Simulation summary

Task: estimate the r²SCAN result for an H atom (neighbours Ga at 1.54 Å (which has 3 O); nearest O at 2.46 and 2.55 Å) at an O vacancy holding one H (charge +1; as H on metal; the missing O was bonded to 3 Ga; nearest metals Ga at 1.8 Å, Ga at 2.1 Å, Ga at 2.4 Å, Ga at 3.2 Å and Ga at 3.5 Å) in Ga2O3 in the amorphous phase (remark: such values missed their lab check, which had only other elements; a learned potential made the glass).
Answer: quadrupolar coupling C_Q(²H) 0.080 MHz and electric field gradient asymmetry parameter 0.03

Task: estimate the r²SCAN result for Y on Ir's site in IrAl (Pm-3m).
Answer: q_Bader(Y) 1.39 e, Y site moment, m(Y) 0 Bohr magnetons, Ω_rel 14.9 Å3, shortest yttrium-aluminum distance 2.75 angstrom and shortest yttrium-iridium distance 2.96 angstrom

Q: What does r²SCAN+rVV10 give for perovskite SrZrO3 with 2 Y for Sr and 1 Sr vacancy in 8 formula units (lowest arrangement found, stress-free, space group Pm, pseudocubic axes a ≤ b ≤ c) (remark: not checked against measurements)?
A: The a-axis length is 4.038 angstrom, the b lattice parameter is 4.065 angstrom, the c-axis lattice constant is 4.076 angstrom, the V_cell/Z is 66.89 Å3, the average M–X–M angle between connected octahedra is 151.3 ° and the maximum lattice angle deviation from 90° is 1.1 °.

Task: estimate the GGA-PBEsol result for (0001) cleavage through a layer of substitutional Ca on Co sites in hexagonal Co (cobalt) (P6_3/mmc) (4.78 Ca per nm² or 1 per 4 primitive cells of the plane, neutral cell, cut between atomic planes 1.98 Å apart).
Answer: energy per unit area to pull the two half-crystals rigidly apart by 0.25 Å 0.315 J/m2, energy per unit area to pull the two half-crystals rigidly apart by 0.45 Å 0.819 J/m2, energy per unit area to pull the two half-crystals rigidly apart by 0.57 Å 1.158 J/m2, energy per unit area to pull the two half-crystals rigidly apart by 0.65 Å 1.386 J/m2, energy per unit area to pull the two half-crystals rigidly apart by 0.9 Å 2.052 J/m2 and energy per unit area to pull the two half-crystals rigidly apart by 1.4 Å 3.076 J/m2

Task: estimate the r²SCAN+rVV10 on rescaled r²SCAN geometries result for interstitial O in CoSi2 (Fm-3m) (another low site, O next to 2 Si, host Co displaced off the lattice sites, 1.08 Å from the nearest ideal Co site) (remark: not checked against measurements).
Answer: E − E_min, E_min being r2SCAN's most stable O site (2 Si neighbours, host Co off its ideal sites), without zero-point correction 0.10 eV

Task: estimate the r²SCAN on HSE06 geometries result for W on Si's site in 3C-SiC (F-43m) (3C polytype, charge 0, spin 1, about Td symmetry, nucleus: W with 4 C at 2.03 Å, part of the defect and with the most spin) (remark: transition-metal guests' couplings missed their lab check; the orbital term is left out, and may be large; the isotropic part lacks core polarization; in a test radical the isotropic part was over 25% off the all-electron value).
Answer: axial part b of the tungsten-183 hyperfine interaction (A∥ = a_iso + 2b) 0.00 MHz

Q: What does PBEsol ΔSCF on r²SCAN+rVV10 geometries give for a Cl atom (in Cl4Hf; bonded to Hf; Cl-Hf 2.34 Å; one of 2 alike) of reacted HfCl4 (turned into Cl4H2HfS (with H2S from the slab, on S and Zn)) on zinc-blende ZnS(110) with one H2S per outermost Zn, two thirds intact and one third as SH + H (coverage 0.82 per nm²) (remark: not checked against measurements; the surface is metastable, as it has a lower form; other products may be lower)?
A: The Cl 2p3/2 BE shift (reference: Cl attached to Hf in HfCl4 vapor) is -2.54 eV.

Task: estimate the PBE0-D3(BJ) on r²SCAN+rVV10 geometries result for one Cl2 molecule in GeS2 glass (remark: not checked against measurements; a learned potential made the glass; for the intact gas, which may also react with the glass; in some cells the gas reacts beyond the saddle, or the barrier is only a lower bound for its path, or one of the path's saddles is unconfirmed, so the barrier may be too low).
Answer: median activation energy of permeability for 5 model cells (peak of the lowest-barrier path across the glass, gas-phase reference) 0.52 eV and overall diffusion barrier along the optimal minimum-energy path (MEP) through the glass, referenced to the lowest-energy site (5-cell median) 1.13 eV

Task: estimate the r²SCAN+rVV10 result for a bilayer of H-MoSeTe (Se-Mo-Te from the bottom) in AbA BcB stacking (sites lettered from the bottom, anions in capitals) (remark: not checked against measurements).
Answer: E_VBM(Γ) − E_vac (top side) -4.369 eV, layer 1 contribution to the VBM (layers counted from the bottom) 80 %, layer 2 contribution to the VBM (layers counted from the bottom) 20 %, conduction band minimum at K relative to the top vacuum level -3.578 eV, CBM weight on layer 1 from the bottom 0.00 % and CBM weight on layer 2 from the bottom 100 %

Q: What does r²SCAN give for a Mg-vacancy complex (VC–MgC) in diamond (carbon) (in its lowest form at each charge) (remark: the spin is unsure)?
A: The V_rel (q = 0) is 6.1 Å3, the biaxial strain coefficient of the formation energy, (001) plane, tensile strain positive, charge state q = 0 is -308 meV/%, the lowest slope of formation energy vs. tensile strain among defect orientations, uniaxial stress along [110], charge 0 is -190 meV/% and the maximum ∂E_form/∂ε over orientations, uniaxial tension along [110] with lateral relaxation, charge state 0 is -114 meV/%.

Task: estimate the RPBE on r²SCAN+rVV10 geometries result for a short-circuited W(110)/Hf0.5Zr0.5O2(001)/W(110) capacitor with a polar Pca2_1 film (8 cation planes thick, ordered alloy, bcc W strained to fit the film, abrupt single-domain model, polarization counted from cubic fluorite, with La in place of all the outermost cations and 1/2 O removed for each outermost cation at its top interface, at the bottom electrode) (remark: the same calculation in r2SCAN+rVV10 missed its lab check; includes any change in the interface's bonding).
Answer: ferroelectric modulation of the electron barrier height (polarisation away from minus towards the electrode) -0.45 eV

Q: What does RPBE-D3//r²SCAN+rVV10 give for SiHCl3 over fluorinated rutile TiO2(110) bearing F at 5.2 nm⁻² in terminal and 5.2 nm⁻² in bridging sites (coverage 0.87 per nm², intact) (remark: not checked against measurements; depends on the slab's thickness; the surface is metastable, as it has a lower form; at best metastable, as a reacted form is lower in r2SCAN+rVV10)?
A: The energy of adsorption, negative when adsorption is favorable is -0.34 eV.

Task: estimate the LAK on r²SCAN geometries result for an O atom (bonded to 3 In; 2.98 Å from the defect) at an O vacancy holding two H (charge +2; as one H on metal and a hydroxyl; the missing O was bonded to 3 In and 1 Ga; nearest metals Ga at 1.8 Å, In at 2.2 Å, In at 2.5 Å, In at 2.8 Å and In at 3.6 Å) in In-Ga-Zn oxide (amorphous, 10:1:1 metal atomic ratio) (remark: such values missed their lab check; a learned potential made the glass; includes a lasting rearrangement of the glass).
Answer: electric quadrupole coupling constant C_Q of the O-17 nucleus 3.41 MHz

Q: What does ωB97X-D3(BJ) give for the transition state of the gas-phase reaction CoCp(CO)2 + SiF(OSiH3)3 → CoF(CO)2 + Si(OSiH3)3(cyclo[CHCHCHCHCH]) (triplet path, step 2 of 2; second reactant: a molecular model of a fluoride; surface modeled: silica) (remark: another of the model's groups binds in the highest saddle, which may lie too low)?
A: The Co-C bond length (bond that breaks during the reaction) is 2.41 angstrom, the Mayer bond order of the reaction's scissile Co–C bond is 0.43, the Si-F bond length (bond that breaks during the reaction) is 2.50 angstrom, the Mayer bond order of the reaction's scissile Si–F bond is 0.15, the Co–F distance (bond formed in the reaction) is 1.95 angstrom and the Mayer bond order (MBO) of the Co–F bond created during the reaction is 0.45.

Q: What does r²SCAN give for a Zn atom (neighbours O at 1.92, 2.00 and 2.02 Å; H at 1.67 Å; nearest metal Zn at 2.86 Å; 1.67 Å from the defect) at interstitial H (charge -1; as H on metal; nearest metals Zn at 1.7 Å, In at 2.0 Å, Zn at 2.8 Å, In at 3.3 Å and Zn at 3.4 Å) in In-Ga-Zn oxide (amorphous, 1:1:4 metal atomic ratio) (remark: not checked against measurements; a learned potential made the glass; usually not the lowest form at this charge; without the cell's charged background, about 0.2 eV higher per unit of positive charge; with the core hole its sign may differ)?
A: The initial-state Zn 1s core-level binding energy shift relative to the Zn average in the defect-free film is 0.53 eV and the ΔE_B(Zn 1s, initial state) with respect to the same site in the defect-free cell is -0.02 eV.

Q: What does rev-vdW-DF2 give for CH3_ad on the iridium (211) facet already bearing Cp ligands at a surface density of 1.6 nm⁻² (1.82 nm² cell) (remark: this method missed its lab check on clean surfaces)?
A: The E_ad (negative = bound) is -2.59 eV.